Simulation summary

F-containing O vacancy near the interface of Al2O3 on an Ga-terminated GaAs(001) surface, 0.1 Å into the amorphous Al2O3 from interface 1, the upper cation-terminated (001) face of GaAs against Al2O3 by r2SCAN (remark: one site in one model; shallow levels aren't counted) => stable charge state for EF from EV to EC in GaAs 1 e